## ordered PbGe0.5Sn0.5 [R-3m, #166]
rev-vdW-DF2 results
formation energy from the elements: 0.20 eV per atom

## Sc2Pd2ZnAu [Amm2, #38]
r2SCAN+SOC results
formation energy from the elements: -0.83 eV per atom

## CaO3 [Aea2, #41]
hybrid DFT (HSE06) results
formation energy from the elements: -1.45 eV per atom

## Zr3PdPtNiAl3 [P-6, #174]
DFT (PBEsol) results
formation energy from the elements: -0.84 eV per atom

## Y5ScSe3S3 [Cm]
hybrid DFT (HSE06) results
formation energy from the elements: -2.08 eV per atom

## Ta2NbW5 [P-4m2, #115]
hybrid DFT (HSE06) results
formation energy from the elements: -0.08 eV per atom

## LuTaO4 [P2/c, #13]
MACE-MPA-0 (machine-learned potential) results
formation energy from the elements: -3.47 eV per atom

## CoNiSi2 [Pmn21, #31]
MS-PBEl results
remark: doubtful: it includes the strain energy of another functional's geometry
formation energy from the elements: -0.47 eV per atom

## Sn4HgPbS2Te4 [Cm, #8]
DFT (r2SCAN) results
formation energy from the elements: -0.31 eV per atom

## KRbLaBiSe4 [P2/m, #10]
PET-MAD-S 1.6 (machine-learned potential) results
formation energy from the elements: -1.50 eV per atom

## Na3TaS4 [P-43m]
DFT (LDA) results
formation energy from the elements: -1.11 eV per atom

## La2AgSi3 [P-6m2, #187]
MS1 results
formation energy from the elements: -0.55 eV per atom

## ordered Zn0.6Hg0.4Te [R3m, #160]
PET-MAD-S 1.6 (machine-learned potential) results
formation energy from the elements: -0.42 eV per atom

## CsNa2P [R-3m, #166]
rev-vdW-DF2 results
remark: doubtful: it includes the strain energy of another functional's geometry
formation energy from the elements: -0.30 eV per atom

## inverse Heusler Co2NiGa
PET-OMat-S (machine-learned potential) results
formation energy from the elements: -0.10 eV per atom

## TiCoAl [I4mm, #107]
DFT (r2SCAN) results
formation energy from the elements: -0.39 eV per atom

## Li2HgPbTe4 [I-42m, #121]
optB86b-vdW results
remark: doubtful: it includes the strain energy of another functional's geometry
formation energy from the elements: -0.37 eV per atom

## CaAgO2 [C2/m, #12]
hybrid DFT (HSE06) results
formation energy from the elements: -1.53 eV per atom

## Ca4PdZn [P4/mmm, #123]
PET-OMat-S (machine-learned potential) results
formation energy from the elements: -0.33 eV per atom

## SrGeP [P4/nmm, #129]
DFT (r2SCAN) results
formation energy from the elements: -0.77 eV per atom

## ordered Ru2NiAl0.5In2.5 [I4/mmm, #139]
DFT (r2SCAN) results
formation energy from the elements: -0.13 eV per atom

## MgHfZrIn3 [I4/mmm, #139]
r2SCAN+D3(BJ)-ATM results
formation energy from the elements: -0.27 eV per atom

## ordered Ta1.5Nb0.5Ni [Fmm2, #42]
r2SCAN+rVV10 results
formation energy from the elements: -0.23 eV per atom

## NaN3 [P4/mmm, #123]
DFT (LDA) results
formation energy from the elements: -0.29 eV per atom
measured: NaN3 (R-3m): formation enthalpy = 21.7 kJ/mol (298.15 K)

## ScSnSbTe4 [R3m]
r2SCAN+rVV10 results
formation energy from the elements: -0.62 eV per atom

## BaHfP2O8 [P-3m1]
SevenNet-0+D3(BJ) (machine-learned potential) results
formation energy from the elements: -2.96 eV per atom

## SrPbAlTaO6 [F-43m, #216]
DFT (PBEsol) results
formation energy from the elements: -2.76 eV per atom

## TaRuNiAl [F-43m, #216]
DFT (PBEsol) results
formation energy from the elements: -0.47 eV per atom

## InCu2Sb [Pmmm, #47]
SevenNet-l3i5 (machine-learned potential) results
remark: doubtful: it relaxed to a cell whose proportions differ from the given one's by over 8%
formation energy from the elements: 0.16 eV per atom

## Zr3TaN [Pm-3m]
PET-OMAD-S (machine-learned potential) results
formation energy from the elements: -0.76 eV per atom

## BaSr2MgO [P4/mmm]
hybrid DFT (HSE06) results
formation energy from the elements: -1.04 eV per atom

## ordered In0.75Ga0.25P0.5Sb0.5 [Cm, #8]
SG4 results
formation energy from the elements: -0.06 eV per atom